First-principles data

Formula; Theory; Smallest distance between two Co atoms [angstrom]; Shortest Co–Si interatomic distance [angstrom]; Smallest distance between two Si atoms [angstrom]
the Σ7 (321) twin boundary in B20 CoSi; r2SCAN; 2.50; 2.16; 2.39